polar orthorhombic (Pca21) HfO2 with In on 6.25% of the cation sites and compensating vacancies on 1.56% of the O sites, (111) film at -2% biaxial strain, one quasi-random Hf30In2O63 cell, uniform polarization reversal with oxygen crossing the cation planes, through Pbcm / r²SCAN (remark: the same calculation in r2SCAN+rVV10 missed its lab check; real films switch at far lower fields) / intrinsic coercive field from the path's steepest slope (forward) 22.4 MV/cm / intrinsic coercive field from the path's steepest slope (backward) 19.4 MV/cm
magnesium-doped Hf0.5Zr0.5O2 in the polar Pca2_1 phase, Mg on 3.12% of cation sites with compensating V_O on 1.56% of O sites, film orientation (001), biaxial strain +1%, one Zr16Hf15MgO63 SQS, switching path: uniform, polar ↔ spacer layer swap / r²SCAN (remark: the same calculation in r2SCAN+rVV10 missed its lab check; real films switch at far lower fields) / intrinsic coercive field from the path's steepest slope (forward) 25.8 MV/cm / intrinsic coercive field from the path's steepest slope (backward) 30.2 MV/cm
polar orthorhombic (Pca21) ZrO2 with Mg on 6.25% of the cation sites and Ta on 12.5% of the cation sites, stress-free, one quasi-random Zr26Ta4Mg2O64 cell, uniform polarization reversal through the tetragonal structure / r²SCAN (remark: the same calculation in r2SCAN+rVV10 missed its lab check; real films switch at far lower fields) / intrinsic coercive field from the path's steepest slope (forward) 7.6 MV/cm / intrinsic coercive field from the path's steepest slope (backward) 10.1 MV/cm
Pca2₁ ZrO2 with Sc on 3.12% and V on 3.12% of the cation sites, no applied stress, one quasirandom Zr30ScVO64 supercell, single-domain homogeneous reversal by way of the T phase (P4_2/nmc) / GGA-PBEsol (remark: the same calculation in r2SCAN+rVV10 missed its lab check; probably an upper bound; real films switch at far lower fields) / intrinsic coercive field from the path's steepest slope (forward) 9.1 MV/cm / intrinsic coercive field from the path's steepest slope (backward) 8.7 MV/cm
gadolinium-doped HfO2 in the polar Pca2_1 phase, Gd on 12.5% of cation sites with compensating V_O on 3.12% of O sites, film orientation (001), biaxial strain 0%, one Hf28Gd4O62 SQS, switching path: uniform, polar ↔ spacer layer swap / r²SCAN+rVV10 (remark: this method missed its lab check; real films switch at far lower fields) / intrinsic coercive field from the path's steepest slope (forward) 9.9 MV/cm / intrinsic coercive field from the path's steepest slope (backward) 2.2 MV/cm
AlN (wurtzite), Mg content 8.33% and Si content 8.33% of cation sites, (0001) epitaxial film, biaxial strain of 0%, alloy modelled by one Al40Mg4Si4N48 SQS, spatially uniform P reversal passing through hexagonal BN-like layers / r²SCAN+rVV10 (remark: this method missed its lab check; real films switch at far lower fields) / intrinsic coercive field from the path's steepest slope (forward) 38.8 MV/cm / intrinsic coercive field from the path's steepest slope (backward) 39.2 MV/cm
ZrO2 in the polar orthorhombic Pca2_1 structure with Ca replacing 3.12% of the cations and O vacancies on 1.56% (compensating) and 3.12% (uncompensated) of the O sites, 0 GPa, one Zr31CaO61 quasirandom supercell, spatially uniform +P to −P switching, cross-plane oxygen motion through Pbcm / r²SCAN+rVV10 (remark: this method missed its lab check; real films switch at far lower fields) / intrinsic coercive field from the path's steepest slope (forward) 13.2 MV/cm / intrinsic coercive field from the path's steepest slope (backward) 12.5 MV/cm
AlN (wurtzite), Mg content 8.33% and Hf content 8.33% of cation sites, (0001) epitaxial film, biaxial strain of 0%, alloy modelled by one Al40Mg4Hf4N48 SQS, spatially uniform P reversal passing through hexagonal BN-like layers / DFT-LDA (remark: the same calculation in r2SCAN+rVV10 missed its lab check; real films switch at far lower fields) / intrinsic coercive field from the path's steepest slope (forward) 27.6 MV/cm / intrinsic coercive field from the path's steepest slope (backward) 26.9 MV/cm
gadolinium-doped Hf0.75Zr0.25O2 in the polar Pca2_1 phase, Gd on 12.5% of cation sites with compensating V_O on 3.12% of O sites, unstressed, a single quasi-random Hf21Zr7Gd4O62 supercell, uniform P reversal in which polar and spacer layers trade places / r²SCAN+rVV10 (remark: this method missed its lab check; real films switch at far lower fields) / intrinsic coercive field from the path's steepest slope (forward) 8.8 MV/cm / intrinsic coercive field from the path's steepest slope (backward) 1.6 MV/cm
wurtzite Al0.75Sc0.25N co-doped with 2.08% C and 2.08% O on the anion sublattice, unstressed, one Al36Sc12CN46O SQS, uniform polarity inversion across the flat-layer hexagonal state / GGA-PBEsol (remark: the same calculation in r2SCAN+rVV10 missed its lab check; real films switch at far lower fields) / intrinsic coercive field from the path's steepest slope (forward) 12.4 MV/cm / intrinsic coercive field from the path's steepest slope (backward) 12.1 MV/cm
polar orthorhombic (Pca21) ZrO2 with La on 3.12% of the cation sites and V on 3.12% of the cation sites, stress-free, one quasi-random Zr30LaVO64 cell, uniform polarization reversal through the tetragonal structure / r²SCAN+rVV10 (remark: this method missed its lab check; real films switch at far lower fields) / intrinsic coercive field from the path's steepest slope (forward) 7.3 MV/cm / intrinsic coercive field from the path's steepest slope (backward) 8.1 MV/cm
polar o-HfO2 co-doped with cation-site La (3.12%) and anion-site H (1.56%), 0 GPa, one Hf31LaO63H quasirandom supercell, spatially uniform +P to −P switching, cross-plane oxygen motion through Pbcm / GGA-PBEsol (remark: the same calculation in r2SCAN+rVV10 missed its lab check; real films switch at far lower fields) / intrinsic coercive field from the path's steepest slope (forward) 17.7 MV/cm / intrinsic coercive field from the path's steepest slope (backward) 17.7 MV/cm